First-principles data

La4BiTeS2 (Imma)
functional: r2SCAN+rVV10
bismuth electric field gradient (V_zz): 2.85 ×10²¹ V/m²
(V_xx − V_yy)/V_zz at the Bi site: 0.73
absolute value of eQV_zz/h at the bismuth nucleus: 29.1 MHz
highest zero-field quadrupole resonance frequency of the Bi nuclei: 4.63 MHz
tellurium electric field gradient (V_zz): -4.34 ×10²¹ V/m²
(V_xx − V_yy)/V_zz at the Te site: 0.15

Sn3GaIn3 (P-1)
functional: DFT (r2SCAN)
gallium electric field gradient (V_zz): -4.14 ×10²¹ V/m²
(V_xx − V_yy)/V_zz at the Ga site: 0.34
absolute value of eQV_zz/h at the gallium nucleus: 17.1 MHz
highest zero-field quadrupole resonance frequency of the Ga nuclei: 8.73 MHz

Ni6CoNb (C2/m)
functional: DFT (r2SCAN)
niobium electric field gradient (V_zz): -1.58 ×10²¹ V/m²
(V_xx − V_yy)/V_zz at the Nb site: 0.13
absolute value of eQV_zz/h at the niobium nucleus: 12.2 MHz
highest zero-field quadrupole resonance frequency of the Nb nuclei: 2.03 MHz
cobalt electric field gradient (V_zz): 4.61 ×10²¹ V/m²
(V_xx − V_yy)/V_zz at the Co site: 0.24

SnCuCo2Ge (Pmma)
functional: DFT (r2SCAN)
copper electric field gradient (V_zz): 5.36 ×10²¹ V/m²
(V_xx − V_yy)/V_zz at the Cu site: 0.14
absolute value of eQV_zz/h at the copper nucleus: 28.5 MHz
highest zero-field quadrupole resonance frequency of the Cu nuclei: 14.3 MHz
tin electric field gradient (V_zz): -18.6 ×10²¹ V/m²
(V_xx − V_yy)/V_zz at the Sn site: 0.38

GaCuGeTe4 (I-4)
functional: r2SCAN+rVV10
tellurium electric field gradient (V_zz): -42.7 ×10²¹ V/m²
(V_xx − V_yy)/V_zz at the Te site: 0.91

C40 TaGe2
functional: DFT (r2SCAN)
tantalum electric field gradient (V_zz): 5.16 ×10²¹ V/m²
(V_xx − V_yy)/V_zz at the Ta site: 0.64
absolute value of eQV_zz/h at the tantalum nucleus: 396 MHz
highest zero-field quadrupole resonance frequency of the Ta nuclei: 81.1 MHz
germanium electric field gradient (V_zz): -9.37 ×10²¹ V/m²
(V_xx − V_yy)/V_zz at the Ge site: 0.63

Sn3CaCs4Se9 (R3)
functional: r2SCAN+rVV10
calcium electric field gradient (V_zz): -0.39 ×10²¹ V/m²
(V_xx − V_yy)/V_zz at the Ca site: 0.00
absolute value of eQV_zz/h at the calcium nucleus: 0.387 MHz
highest zero-field quadrupole resonance frequency of the Ca nuclei: 0.083 MHz
tin electric field gradient (V_zz): 9.86 ×10²¹ V/m²
(V_xx − V_yy)/V_zz at the Sn site: 0.90

ZnCdSr4 (P4/mmm)
functional: DFT (r2SCAN)
cadmium electric field gradient (V_zz): -0.50 ×10²¹ V/m²
(V_xx − V_yy)/V_zz at the Cd site: 0.00
zinc electric field gradient (V_zz): 0.35 ×10²¹ V/m²
(V_xx − V_yy)/V_zz at the Zn site: 0.00
absolute value of eQV_zz/h at the zinc nucleus: 1.04 MHz
highest zero-field quadrupole resonance frequency of the Zn nuclei: 0.312 MHz